Task: estimate the r2SCAN result for V6Rh27Cd17Zn12Ge [Fmm2].
Answer: net moment 0.00 μB per atom

Task: estimate the r2SCAN result for Ca1 F3 Na3 O1 [Pm-3m, No. 221].
Answer: net moment 0.00 μB per atom

Q: What does r2SCAN give for Al18 As1 N17 [Pmc2₁, No. 26]?
A: The net moment is 0.00 μB per atom.

Task: estimate the r2SCAN result for CdS [P63/mmc].
Answer: net moment 0.00 μB per atom

Task: estimate the r2SCAN result for Ba5 O54 Pt1 Ti24 [Pmm2, No. 25].
Answer: net moment 0.00 μB per atom

Task: estimate the r2SCAN result for O8 Sn1 Ti3 [P-4m2, No. 115].
Answer: net moment 0.00 μB per atom

Q: What does r2SCAN give for Er2MgNi2 [R-3] (remark: 4f moments left out)?
A: The net moment is 0.00 μB per atom.

Q: What does r²SCAN+D4 give for Ge1 Te2 Ti2 [P-3c1, No. 165]?
A: The net moment is 0.00 μB per atom.

Q: What does r²SCAN+rVV10 give for In1 La1 Na2 Pb4 [I4/mmm, No. 139]?
A: The net moment is 0.00 μB per atom.

Q: What does HSEsol give for NaLi3Mg2Ge2Se8 [P1]?
A: The net moment is 0.00 μB per atom.

Task: estimate the r²SCAN+rVV10 result for Cu1 In1 Se2 Te2 Zn2 [C2, No. 5].
Answer: net moment 0.00 μB per atom

Task: estimate the r²SCAN+rVV10 result for ordered KHg₀.₅Cd₀.₅F₃ [P2₁/c, No. 14].
Answer: net moment 0.00 μB per atom

Q: What does r2SCAN give for Pd4Ag3Hg [P4/mmm]?
A: The net moment is 0.00 μB per atom.

Task: estimate the r2SCAN result for W2TeSe3 [R3m].
Answer: net moment 0.00 μB per atom

Task: estimate the HSEsol result for Be7 Cd1 Cu16 Si7 Sn1 Te32 [Cm, No. 8].
Answer: net moment 0.00 μB per atom

Task: estimate the r²SCAN+rVV10 result for Ba9 Bi2 S6 [P-31m, No. 162].
Answer: net moment 0.00 μB per atom